GGA-PBE gives ordered Ga<sub>0.75</sub>Al<sub>0.25</sub>N (space group Pm) ((001) plane strained biaxially by -1.5%) a distance from Al to its farthest first-shell neighbor of 1.904 Å and a strain along the (001) plane normal of 0.924 %.